Relaxed structures from a DFT study of these cases:
- the reaction La* + Cl* + Hacnac(g) → La(acnac)* + HCl(g) (acnac = 4-iminopent-2-en-2-olate) at a top La atom (originally bonded to 8 Cl) on LaCl3(10-10)
- the reaction La(acnac)* + 2 Cl* → La vacancy + LaCl2(acnac)(g) (acnac = 4-iminopent-2-en-2-olate) at a top La atom (originally bonded to 8 Cl) on LaCl3(10-10)
- the reaction La* + 3 Cl* → La vacancy + LaCl3(g) at a top La atom (originally bonded to 8 Cl) on LaCl3(10-10)
- the reaction La* + 3 Cl* + Hacnac(g) → La vacancy + LaCl2(acnac)(g) + HCl(g) (acnac = 4-iminopent-2-en-2-olate) at a top La atom (originally bonded to 8 Cl) on LaCl3(10-10)
- the etch reaction LaCl3(s) + Hacnac(g) → LaCl2(acnac)(g) + HCl(g) (acnac = 4-iminopent-2-en-2-olate) of bulk LaCl3 (P63/m)
- a top La atom (originally bonded to 8 Cl) carrying 1 acnac (the surface has 1 Cl fewer; acnac = 4-iminopent-2-en-2-olate) on LaCl3(10-10)

They can include metastable forms and reference structures, such as a clean host or a free molecule. Learned potentials proposed many of the starting structures, and made any amorphous part.

A slab (C5Cl71H8La24NO), relaxed in r2SCAN+rVV10 with the first 24 atoms held:
110
Lattice="14.9225 0 0 7.4612 13.1115 0 0 0 32.5" pbc="T T F"
Cl 4.605 1.092 6.001
Cl 12.065 1.092 6
Cl 4.604 5.463 6
Cl 12.065 5.463 6
Cl 12.065 9.834 6
Cl 19.526 9.833 6.001
Cl 1.692 1.092 7.381
Cl 9.152 1.092 7.381
Cl 9.153 5.463 7.381
Cl 16.614 5.463 7.381
Cl 9.153 9.833 7.381
Cl 16.614 9.833 7.381
La 3.735 3.277 7.649
La 11.196 3.277 7.649
La 11.196 7.648 7.649
La 18.657 7.647 7.649
La 11.196 12.018 7.649
La 18.657 12.018 7.649
Cl 6.613 3.278 7.957
Cl 14.074 3.277 7.956
Cl 6.613 7.648 7.957
Cl 14.074 7.648 7.956
Cl 14.074 12.018 7.957
Cl 21.535 12.018 7.956
Cl 4.498 1.09 9.486
Cl 11.958 1.092 9.486
Cl 4.498 5.464 9.484
Cl 11.96 5.466 9.484
Cl 11.961 9.831 9.484
Cl 19.42 9.833 9.481
La 7.427 1.091 9.765
La 14.889 1.09 9.766
La 7.427 5.467 9.772
La 14.892 5.468 9.771
La 7.428 9.83 9.773
La 14.892 9.829 9.774
Cl 1.935 3.278 9.967
Cl 9.395 3.28 9.968
Cl 9.396 7.648 9.97
Cl 16.861 7.65 9.969
Cl 9.396 12.014 9.969
Cl 16.857 12.016 9.97
Cl 6.282 3.277 11.377
Cl 13.75 3.287 11.372
Cl 6.281 7.655 11.394
Cl 13.763 7.652 11.397
Cl 13.749 12.008 11.385
Cl 21.206 12.008 11.383
Cl 1.18 1.088 12.454
Cl 8.632 1.093 12.457
Cl 8.631 5.471 12.472
Cl 16.1 5.469 12.47
Cl 8.626 9.824 12.482
Cl 16.107 9.826 12.484
Cl 12.985 1.109 13.833
Cl 5.53 1.081 13.871
Cl 5.527 5.458 13.875
Cl 12.987 5.475 13.883
Cl 13.003 9.823 13.906
Cl 20.454 9.841 13.958
La 7.486 3.279 14.068
La 14.954 3.278 14.065
La 7.471 7.647 14.109
La 14.985 7.65 14.119
La 7.491 12.026 14.075
La 14.969 12.008 14.074
Cl 2.97 3.274 14.35
Cl 17.894 12.021 14.349
Cl 10.418 3.269 14.36
Cl 10.414 7.644 14.385
Cl 17.874 7.657 14.42
Cl 10.424 12 14.369
Cl 0.866 1.114 15.872
Cl 8.308 1.079 15.874
Cl 8.319 5.437 15.904
Cl 15.746 5.423 15.893
Cl 8.301 9.834 15.93
Cl 15.777 9.889 15.97
La 11.188 1.037 16.156
La 3.724 1.097 16.18
La 11.191 5.438 16.19
La 3.711 5.461 16.199
La 11.177 9.822 16.205
La 18.683 9.906 16.362
Cl 5.776 3.259 16.468
Cl 13.216 3.254 16.454
Cl 5.778 7.581 16.504
Cl 13.231 7.641 16.49
Cl 13.223 12.027 16.475
Cl 20.753 12.15 16.453
O 17.961 12.082 17.486
Cl 2.865 3.246 17.86
Cl 10.322 3.217 17.857
Cl 17.708 7.507 17.873
Cl 10.319 7.624 17.864
Cl 10.319 12.013 17.859
H 15.435 12.574 18.271
N 19.713 10.005 18.588
C 17.43 11.976 18.692
H 9.009 0.779 18.792
H 5.649 9.489 18.763
C 16.237 12.835 18.964
C 19.112 10.374 19.678
C 17.917 11.162 19.684
H 15.882 12.719 19.986
H 17.402 11.219 20.634
H 5.638 9.4 20.938
C 19.638 9.97 21.024
H 18.893 9.355 21.533
H 19.812 10.847 21.65

A slab (C5Cl71H8La24NO), relaxed in r2SCAN+rVV10 with the first 24 atoms held:
110
Lattice="14.9225 0 0 7.4612 13.1115 0 0 0 32.5" pbc="T T F"
Cl 4.605 1.092 6.001
Cl 12.065 1.092 6
Cl 4.604 5.463 6
Cl 12.065 5.463 6
Cl 12.065 9.834 6
Cl 19.526 9.833 6.001
Cl 1.692 1.092 7.381
Cl 9.152 1.092 7.381
Cl 9.153 5.463 7.381
Cl 16.614 5.463 7.381
Cl 9.153 9.833 7.381
Cl 16.614 9.833 7.381
La 3.735 3.277 7.649
La 11.196 3.277 7.649
La 11.196 7.648 7.649
La 18.657 7.647 7.649
La 11.196 12.018 7.649
La 18.657 12.018 7.649
Cl 6.613 3.278 7.957
Cl 14.074 3.277 7.956
Cl 6.613 7.648 7.957
Cl 14.074 7.648 7.956
Cl 14.074 12.018 7.957
Cl 21.535 12.018 7.956
Cl 4.499 1.09 9.484
Cl 11.959 1.092 9.481
Cl 4.497 5.46 9.486
Cl 11.958 5.463 9.486
Cl 11.96 9.837 9.484
Cl 19.42 9.834 9.484
La 7.429 1.088 9.773
La 14.889 1.089 9.772
La 7.427 5.461 9.765
La 14.888 5.462 9.765
La 7.426 9.837 9.771
La 14.891 9.839 9.771
Cl 1.934 3.274 9.969
Cl 9.395 3.274 9.971
Cl 9.394 7.65 9.969
Cl 16.857 7.65 9.968
Cl 9.395 12.018 9.971
Cl 16.861 12.021 9.97
Cl 6.287 3.267 11.386
Cl 13.744 3.268 11.381
Cl 6.282 7.647 11.378
Cl 13.747 7.658 11.373
Cl 13.76 12.023 11.398
Cl 21.203 12.025 11.391
Cl 1.165 1.083 12.481
Cl 8.641 1.085 12.486
Cl 8.63 5.464 12.46
Cl 16.101 5.461 12.454
Cl 8.629 9.84 12.473
Cl 16.095 9.842 12.473
Cl 12.981 5.48 13.832
Cl 5.536 1.081 13.909
Cl 5.526 5.451 13.871
Cl 12.981 9.846 13.887
Cl 20.446 9.828 13.873
Cl 12.991 1.099 13.951
La 7.504 3.267 14.074
La 14.951 3.286 14.071
La 7.484 7.649 14.068
La 14.949 7.65 14.065
La 7.468 12.017 14.105
La 14.98 12.021 14.121
Cl 10.429 3.282 14.346
Cl 2.961 3.261 14.37
Cl 10.415 7.639 14.363
Cl 17.888 7.646 14.35
Cl 10.411 12.015 14.388
Cl 17.871 12.026 14.416
Cl 0.835 1.094 15.926
Cl 8.304 5.449 15.877
Cl 15.786 5.485 15.873
Cl 8.315 9.809 15.904
Cl 15.741 9.795 15.895
Cl 8.314 1.148 15.969
La 3.71 1.082 16.207
La 11.184 5.406 16.155
La 3.72 5.468 16.179
La 11.184 9.81 16.195
La 18.628 9.832 16.197
La 11.22 1.164 16.351
Cl 13.289 3.409 16.445
Cl 5.758 3.287 16.48
Cl 5.772 7.631 16.466
Cl 13.21 7.623 16.457
Cl 13.222 12.013 16.497
Cl 20.696 11.952 16.499
O 10.505 3.335 17.483
Cl 2.851 3.275 17.861
Cl 10.316 7.587 17.86
Cl 17.784 7.618 17.86
Cl 17.705 11.882 17.869
Cl 10.303 11.999 17.869
H 7.995 3.825 18.297
N 12.271 1.26 18.566
H 13.13 0.74 18.726
C 9.997 3.236 18.699
H 9.032 5.148 18.798
C 8.804 4.093 18.98
C 11.696 1.638 19.666
C 10.502 2.431 19.689
H 8.461 3.983 20.006
H 10.004 2.495 20.647
H 13.17 0.666 20.897
C 12.252 1.243 21.001
H 11.515 0.637 21.534
H 12.446 2.125 21.614

A slab (C5Cl71H8La24NO), relaxed in r2SCAN+rVV10 with the first 24 atoms held:
110
Lattice="14.9225 0 0 7.4612 13.1115 0 0 0 32.5" pbc="T T F"
Cl 4.605 1.092 6.001
Cl 12.065 1.092 6
Cl 4.604 5.463 6
Cl 12.065 5.463 6
Cl 12.065 9.834 6
Cl 19.526 9.833 6.001
Cl 1.692 1.092 7.381
Cl 9.152 1.092 7.381
Cl 9.153 5.463 7.381
Cl 16.614 5.463 7.381
Cl 9.153 9.833 7.381
Cl 16.614 9.833 7.381
La 3.735 3.277 7.649
La 11.196 3.277 7.649
La 11.196 7.648 7.649
La 18.657 7.647 7.649
La 11.196 12.018 7.649
La 18.657 12.018 7.649
Cl 6.613 3.278 7.957
Cl 14.074 3.277 7.956
Cl 6.613 7.648 7.957
Cl 14.074 7.648 7.956
Cl 14.074 12.018 7.957
Cl 21.535 12.018 7.956
Cl 4.497 1.09 9.486
Cl 11.957 1.092 9.486
Cl 4.498 5.464 9.484
Cl 11.96 5.467 9.484
Cl 11.961 9.831 9.484
Cl 19.42 9.833 9.481
La 7.427 1.091 9.764
La 14.887 1.091 9.765
La 7.426 5.468 9.771
La 14.891 5.468 9.771
La 7.427 9.83 9.773
La 14.892 9.829 9.773
Cl 1.934 3.279 9.968
Cl 9.394 3.281 9.968
Cl 9.395 7.648 9.971
Cl 16.861 7.65 9.97
Cl 9.395 12.014 9.97
Cl 16.857 12.015 9.971
Cl 6.281 3.278 11.377
Cl 13.747 3.287 11.373
Cl 6.279 7.655 11.392
Cl 13.761 7.653 11.398
Cl 13.748 12.008 11.384
Cl 21.203 12.008 11.382
Cl 1.176 1.089 12.455
Cl 8.631 1.094 12.457
Cl 8.628 5.471 12.473
Cl 16.096 5.471 12.473
Cl 8.623 9.823 12.483
Cl 16.104 9.826 12.486
Cl 12.979 1.108 13.835
Cl 5.525 1.081 13.868
Cl 5.521 5.459 13.873
Cl 12.98 5.475 13.886
Cl 12.998 9.823 13.907
Cl 20.45 9.84 13.957
La 7.483 3.28 14.066
La 14.948 3.279 14.064
La 7.466 7.647 14.108
La 14.98 7.651 14.122
La 7.486 12.025 14.074
La 14.966 12.009 14.071
Cl 2.963 3.273 14.348
Cl 10.415 3.271 14.362
Cl 10.41 7.644 14.386
Cl 17.869 7.658 14.422
Cl 10.42 12 14.368
Cl 17.889 12.021 14.351
Cl 0.861 1.112 15.874
Cl 8.304 1.082 15.87
Cl 8.314 5.439 15.904
Cl 15.74 5.422 15.893
Cl 8.297 9.835 15.929
Cl 15.775 9.893 15.973
La 11.183 1.037 16.159
La 3.719 1.097 16.176
La 11.185 5.439 16.193
La 3.704 5.459 16.196
La 11.173 9.822 16.204
La 18.68 9.907 16.363
Cl 5.77 3.259 16.464
Cl 13.209 3.254 16.458
Cl 5.77 7.583 16.502
Cl 13.227 7.644 16.493
Cl 13.218 12.028 16.473
Cl 20.746 12.146 16.452
O 17.965 12.09 17.493
Cl 2.861 3.244 17.859
Cl 10.312 3.216 17.861
Cl 17.699 7.496 17.874
Cl 10.318 7.624 17.865
Cl 10.316 12.014 17.859
H 15.416 12.579 18.224
N 19.699 9.994 18.589
C 17.394 11.942 18.674
H 8.996 0.751 18.81
H 5.626 9.471 18.781
C 16.205 12.807 18.944
C 17.831 11.074 19.645
C 19.029 10.29 19.663
H 15.823 12.663 19.952
H 17.272 11.088 20.571
H 5.49 9.257 20.951
C 19.472 9.801 21.01
H 18.707 9.133 21.413
H 19.575 10.632 21.71

A slab (C5Cl71H8La24NO), relaxed in r2SCAN+rVV10 with the first 24 atoms held:
110
Lattice="14.9225 0 0 7.4612 13.1115 0 0 0 32.5" pbc="T T F"
Cl 4.605 1.092 6.001
Cl 12.065 1.092 6
Cl 4.604 5.463 6
Cl 12.065 5.463 6
Cl 12.065 9.834 6
Cl 19.526 9.833 6.001
Cl 1.692 1.092 7.381
Cl 9.152 1.092 7.381
Cl 9.153 5.463 7.381
Cl 16.614 5.463 7.381
Cl 9.153 9.833 7.381
Cl 16.614 9.833 7.381
La 3.735 3.277 7.649
La 11.196 3.277 7.649
La 11.196 7.648 7.649
La 18.657 7.647 7.649
La 11.196 12.018 7.649
La 18.657 12.018 7.649
Cl 6.613 3.278 7.957
Cl 14.074 3.277 7.956
Cl 6.613 7.648 7.957
Cl 14.074 7.648 7.956
Cl 14.074 12.018 7.957
Cl 21.535 12.018 7.956
Cl 4.5 1.09 9.484
Cl 11.957 1.093 9.48
Cl 4.497 5.46 9.485
Cl 11.958 5.463 9.486
Cl 11.959 9.837 9.484
Cl 19.42 9.833 9.485
La 7.431 1.088 9.773
La 14.888 1.088 9.775
La 7.428 5.461 9.765
La 14.888 5.46 9.763
La 7.425 9.839 9.774
La 14.892 9.84 9.768
Cl 1.933 3.272 9.97
Cl 9.396 3.278 9.971
Cl 16.858 7.647 9.967
Cl 9.393 7.65 9.972
Cl 9.394 12.019 9.974
Cl 16.862 12.021 9.969
Cl 6.285 3.27 11.383
Cl 13.737 3.265 11.381
Cl 6.281 7.642 11.377
Cl 13.75 7.66 11.368
Cl 13.762 12.024 11.394
Cl 21.197 12.029 11.393
Cl 1.153 1.086 12.488
Cl 8.643 1.09 12.481
Cl 8.63 5.46 12.474
Cl 16.096 5.453 12.453
Cl 8.617 9.844 12.476
Cl 16.102 9.84 12.465
Cl 12.974 5.489 13.806
Cl 5.527 1.082 13.902
Cl 5.528 5.448 13.878
Cl 12.979 9.849 13.878
Cl 20.438 9.817 13.866
Cl 12.984 1.106 13.978
La 7.493 3.26 14.07
La 14.933 3.28 14.074
La 7.473 7.654 14.069
La 14.959 7.654 14.054
La 7.444 12.022 14.121
La 14.984 12.018 14.115
Cl 17.886 7.636 14.35
Cl 10.416 7.654 14.346
Cl 2.952 3.263 14.372
Cl 10.404 3.275 14.413
Cl 10.395 12.027 14.386
Cl 17.867 12.014 14.427
Cl 0.819 1.114 15.94
Cl 8.294 1.116 15.949
Cl 8.308 5.459 15.911
Cl 15.771 5.475 15.87
Cl 8.317 9.802 15.901
Cl 15.74 9.792 15.891
La 11.211 5.474 16.115
La 3.703 1.088 16.204
La 3.713 5.466 16.184
La 11.184 9.836 16.188
La 18.63 9.831 16.205
Cl 13.219 7.637 16.444
La 11.218 1.125 16.451
Cl 5.763 3.286 16.488
Cl 13.217 3.458 16.455
Cl 5.767 7.627 16.469
Cl 20.7 11.913 16.506
Cl 13.216 12.013 16.488
H 9.201 3.425 17.344
N 10.169 3.248 17.611
Cl 2.844 3.277 17.867
Cl 10.333 7.61 17.852
Cl 17.773 7.605 17.858
Cl 17.71 11.856 17.902
Cl 10.304 12.009 17.863
O 12.148 1.465 18.494
C 10.388 3.735 18.837
H 8.693 5.08 18.788
C 12.418 2.397 19.324
H 14.518 2.346 19.408
C 11.581 3.497 19.539
C 9.325 4.558 19.507
C 13.68 2.236 20.104
H 8.688 3.886 20.091
H 9.756 5.284 20.194
H 11.788 4.116 20.402
H 13.738 1.226 20.511
H 13.782 2.973 20.897

A molecule (C5Cl2H8LaNO), relaxed in r2SCAN+rVV10:
18
C5Cl2H8LaNO
La -1.916 1.728 1.302
Cl -4.331 0.736 1.607
Cl -0.97 3.544 2.95
O -0.877 1.416 -0.691
C -0.032 0.625 -1.267
C 0.258 0.927 -2.703
C 0.582 -0.431 -0.625
C 0.4 -0.813 0.729
C 1.201 -2 1.185
N -0.407 -0.204 1.571
H 0.657 1.94 -2.784
H 0.964 0.224 -3.141
H -0.675 0.908 -3.271
H 1.276 -1.025 -1.203
H 2.265 -1.827 1.012
H 1.048 -2.212 2.242
H 0.924 -2.882 0.606
H -0.366 -0.653 2.482
